DFT results

Within r²SCAN+rVV10, Tl$_4$TeCl$_2$ (space group I$\bar{4}$2d, tetragonal) is found to have a nearest neighbours (Tl–Cl) of 3.12 Å and a nearest neighbours (Tl–Te) of 3.25 Å.
Within DFT-r2SCAN, MnNi$_5$ (space group Cmmm, orthorhombic) is found to have a bulk modulus of 197 GPa.